DFT results

1. Q³ α-cristobalite SiO2(101) surface (4.9 SiOH nm⁻²), band of the Hf-N stretch of N bonded to two C and Hf (mixed with the torsion of CH3 bonded to C; the 3rd highest in wavenumber of 3 such; 2 modes per cell) at the reacting site after the step O-H* + Hf(NEtMe)4 → O-Hf(NEtMe)3* + HNEtMe, cell covering 1.6 square nanometres: r2SCAN+rVV10 (remark: such values missed their lab check in r2SCAN+rVV10; the product may have lower forms; less sure, as it couples to atoms that were held) harmonic frequency ω of the band's lowest-frequency mode 305 cm⁻¹, harmonic wavenumber of the highest mode in the band 311 cm⁻¹